## trigonal Sr3Fe2TeO9 (space group P-3m1, trigonal)
r2SCAN+U shifted to the HSE06 gap results
no(589 nm): 2.11
refractive index nc at 589 nm: 2.09

## monoclinic Na2MnS3 (space group C2/m, monoclinic)
r2SCAN results
maximum spin moment within an atomic sphere: 3.05 Bohr magnetons

## hexagonal Sr3OsN3 (space group P6_3/m, hexagonal)
r2SCAN results
E above hull: 0.0 meV/atom
crystal binding energy relative to isolated atoms: 4.72 eV per atom
crystal density: 5.92 g cm⁻³
formation energy with SOC: -0.731 eV per atom

## tetragonal ordered Hg0.75Cd0.25Se (space group I-42m, tetragonal)
r2SCAN+rVV10 results
ratio of bulk modulus to shear modulus: 4.00
longitudinal wave velocity: 3.03 km/s
S-wave velocity VS: 1.31 km/s
Debye-averaged speed of sound: 1.48 km/s
Debye temperature θD: 144 K
minimum lattice thermal conductivity: 0.33 W/m-K

## monoclinic InSbS (space group Cm, monoclinic)
r2SCAN+rVV10 results
dE_g/dP: -22.7 meV/GPa
calculated change in band gap per unit volumetric strain: 0.72 eV
calculated aV (lowest direct gap): 0.10 eV
bulk modulus under hydrostatic loading: 31.9 GPa

## orthorhombic La4SnTe2S (space group Imma, orthorhombic)
r2SCAN+rVV10 results
average Bader volume of La: 24.5 Å3
average Bader volume of Sn: 42.4 Å3
average Bader volume of Te: 42.6 Å3
average Bader volume of S: 31.5 Å3

## orthorhombic Pd8Ga2Te (space group Immm, orthorhombic)
r2SCAN results
ε2^inter(3 eV): 9.4
ε2^inter(5 eV): 6.2

## monoclinic Sr3NbO6 (space group P2_1/c, monoclinic)
r2SCAN results
μ0M: 0.076 T
spin polarization of the density of states at the Fermi level: -99 %